Computed values

compound & space group & functional & N(E_F) [per eV per atom] \\
\hline
Zr-Cd compound ZrCd & P4/nmm & r²SCAN & 0.70 \\